First-principles data

formula, case, theory, remark, contribution of the gas-phase electronic energy to Δ‡G at T = 25 °C [kJ/mol], implicit solvation contribution to the free energy barrier at 25 °C [kJ/mol], ΔZPE‡ at 25 °C [kJ/mol], thermal contribution to the activation enthalpy (excluding zero-point energy) at 25 °C [kJ/mol], entropy correction (-TΔS) to the Gibbs activation energy at 25 °C [kJ/mol]
Si–O bond cleavage at SiF2-O in the SiF2O(SiH2O) ring (a cluster model of strained SiO2) by H3PO4 in aqueous solution, "3 additional explicit water molecules, 1 M etchant, associative mechanism", ωB97M-V/SMD//B3LYP-D4, this method missed its lab check, 85.8, -46.2, 0.7, -1.0, 2.9
aqueous-phase scission of the hafnium–oxygen bond in Hf(OH)F2-OHf(OH)3 (a molecular model for HfO2) by the OH⁻ ion, "with 3 extra water molecules treated explicitly, 1 mol L⁻¹ etchant, via hydrolysis", ωB97M-V/SMD//B3LYP-D4, "this method missed its lab check; the metal has fewer neighbors than in many solids, so may react far more easily than its film; the metal may hold too few waters; ωB97M-V's barriers on metals are below measured ones; forms with a further bridge, which can be much lower, were left out", 58.6, 0.7, 2.6, -2.5, 5.5
"Ga–N bond scission in Ga(OH)2(H2O)-NH2, a molecular model of GaN, via acidic hydrolysis with H3O⁺ in water", "with 3 extra water molecules treated explicitly, 1 mol L⁻¹ etchant, via hydrolysis", ωB97M-V/SMD//B3LYP-D4, "this method missed its lab check; the metal has fewer neighbors than in many solids, so may react far more easily than its film; the metal may hold too few waters; ωB97M-V's barriers on metals are below measured ones", 20.2, 28.4, -3.1, -1.8, 6.6